Calculated properties

Task: estimate the optB88-vdW result for a 2D sheet of monoclinic ZrPt₂Se₅Te (Cm) (thickness of 3 layers).
Answer: electron effective mass 0.71 m_0